compound; symmetry; case; theory; remark; result; experiment
MgZn3O4; Cm; temperature: 300, grain: 20, mass of: Mg, mass: 65.4; Boltzmann equation in r²SCAN, with Mg's mass set to 65.4; -; average lattice thermal conductivity at 300 K for a grain size of 20 nm (BTE, r2SCAN, atomic mass of one element modified) 9.30 W/(m·K); -
MgZrN2; P3m1; temperature: 300, mass of: Mg, mass: 65.4; Boltzmann equation in r²SCAN, with Mg's mass set to 65.4; -; "wave-like tunneling fraction of the lattice thermal conductivity at 300 K from the Boltzmann transport equation in r2SCAN with the mass of one element altered 1.08 %; four-phonon contribution to the total scattering rate of heat-carrying phonons at 300 K with one element's mass modified (BTE, r2SCAN) 5.3 %; κ-weighted median phonon MFP at 300 K with mass substitution on one element (Boltzmann transport, r2SCAN meta-GGA) 45.6 nm; κ_L along a at 300 K (BTE, r2SCAN, one element's mass modified) 18.71 W/(m·K); κ_l,b (300 K, BTE, r2SCAN, mass substitution on one element) 18.71 W/(m·K); c-axis lattice thermal conductivity at 300 K from the Boltzmann transport equation in r2SCAN with the atomic mass of one element altered 15.04 W/(m·K)"; -
titanium nickel phosphide TiNi4P2; P42/mnm, No. 136; -; r2SCAN; -; volume per atom 11.5 Å³ per atom; -
Ti4V3Mn5; Amm2; -; r2SCAN; -; volume per atom 14.2 Å³ per atom; -
Hf3BN2; Cmcm; -; PBEsol; -; net spin moment 0.00 μB per atom; -
TiPd5Si; P4/mmm; -; r2SCAN; -; heat of formation -0.69 eV per atom; -
Sc2TiO5; Cmc21; temperature: 300, mass of: Ti, mass: 178.0; Boltzmann equation in the hybrid HSE06, with Ti's mass set to 178; -; "proportion of lattice thermal conductivity due to interband phonon tunnelling at 300 K (Boltzmann transport, HSE06, modified mass for one element) 7.00 %; relative contribution of four-phonon processes to the scattering of heat-carrying modes at 300 K, from the HSE06 Boltzmann transport equation with the atomic mass of one element modified 6.0 %; phonon mean free path at 50% cumulative lattice thermal conductivity at 300 K (BTE, HSE06, one element's mass changed) 57.9 nm; κ_L along a at 300 K (HSE06 BTE, one element's mass changed) 9.15 W/(m·K); lattice thermal conductivity along the b axis at 300 K from the Boltzmann transport equation in HSE06 with the atomic mass of one element changed 5.98 W/(m·K); lattice thermal conductivity along the c axis at 300 K (BTE, HSE06) with the atomic mass of one element altered 7.00 W/(m·K)"; -
calcium gallium oxide Ca2Ga2O5; Pbca, No. 61; -; HSE06; -; volume per atom 12.8 Å³ per atom; -
LaAg2Al3 intermetallic; P6/mmm, No. 191; -; r2SCAN; -; "modulus of rigidity (G) 52 GPa; Young's modulus 131 GPa"; -
Sc5OsZn4 intermetallic; P4/mmm, No. 123; -; r2SCAN; -; volume per atom 18.1 Å³ per atom; -
CoScTe; F-43m; -; Boltzmann equation in r²SCAN; -; "fraction of the phonon thermal conductivity carried by interband tunneling at 300 K (r2SCAN BTE) 0.40 %; ratio of largest to smallest principal lattice thermal conductivity at 300 K from the phonon Boltzmann equation at the r²SCAN level 1.00; lattice thermal conductivity along the least conductive direction at 300 K (BTE, r2SCAN) 15.01 W/(m·K); mean phonon Γ/ω at 300 K (r2SCAN BTE) 0.44 %; average κ_L at 300 K (BTE, r2SCAN) 15.01 W/(m·K)"; -
nickel manganese fluoride NiMnF6; R-3, No. 148; -; r²SCAN+U; -; net spin moment 0.62 μB per atom; saturation moment per atom 0.569 μB (LiSbF6 type, 4.2 K, magnetization vs 1/H)
monoclinic ferric arsenate; -; -; HSE06, on the structure from r²SCAN+U, of the electrons alone, at long wavelengths; -; "optical birefringence 0.042; refractive index 1.929"; -
wolframite-type magnesium tungsten oxide; P2/c, No. 13; gap: HSE06, wavelength: 589, thickness: 500; r²SCAN with independent particles and HSE06's gap, where absorption reaches 1 per μm; by direct transitions alone, 0.08 eV above the indirect gap; photon energy at which the absorption coefficient reaches 1 μm⁻¹ 5.02 eV; -
lanthanum platinum oxide La2PtO4; Cmce, No. 64; gap: HSE06, wavelength: 193, thickness: 500; r²SCAN with independent particles and HSE06's gap; -; "difference in optical absorption threshold between polarizations 0.50 eV; α at λ = 193 nm 55.31 per μm; theoretical maximum solar cell efficiency for a film 500 nm thick 7.3 %; ε_∞ (IPA) 5.77"; -
AlB2-type niobium diboride; -; -; r2SCAN; -; "D_calc 6.87 g/cm3; energy relative to competing phases 2 meV per atom; cohesive energy 7.03 eV per atom; density of states at the Fermi level 0.33 per eV per atom"; density 7000 kg/m³ (hexagonal), cohesive energy 480.3 kcal/mol (derived from the formation enthalpy)